DFT results

* ZrPt3Ge2Si2 [Pm]: r²SCAN mean first-shell distance at the Pt site 2.721 Å